First-principles data

NpKF4 (Cmmm) by r2SCAN => mean electron mass 13.00 electron masses
Hg3Rb4F10 (I4/mmm) by r2SCAN => mean electron mass 0.54 electron masses
HfLi2TeO6 (R3) by r2SCAN => mean electron mass 0.80 electron masses
CdPbTeO6 (P-31c) by r2SCAN => mean electron mass 0.24 electron masses
TaBa2N3 (Cmcm) by r2SCAN => mean electron mass 0.68 electron masses
Sr(ClO4)2·9H2O (Cmcm) by r2SCAN+rVV10 => mean electron mass 0.55 electron masses
Mo3Te2Se7Br10 (P-1) by r2SCAN+rVV10 => mean electron mass 4.40 electron masses
K3NaPb2O6 (C2/m) by r2SCAN => mean electron mass 0.41 electron masses
Sr2Cu2NpSe5 (C2/m) by r2SCAN+rVV10 => mean electron mass 3.50 electron masses
IrI3 (R-3) by r2SCAN+rVV10 => mean electron mass 2.00 electron masses
Na3AgS2 (Ibam) by r2SCAN => mean electron mass 0.43 electron masses
FeBiBa2O6 (Fm-3m) by r2SCAN+U => mean electron mass 0.25 electron masses
Zr3CdK2S8 (R3m) by r2SCAN+rVV10 => mean electron mass 0.95 electron masses
La4N2Te3 (Pnma) by r2SCAN+rVV10 => mean electron mass 0.80 electron masses
GaScMgCl6 (P-31c) by r2SCAN+rVV10 => mean electron mass 3.20 electron masses
AgSO3F (P21) by r2SCAN => mean electron mass 0.54 electron masses